Compound, Space group, Case, Theory, Substitutional energy [eV]
BaSi2, P4332, "Bi substituting for Si, 1 in 32", HSE06, 0.53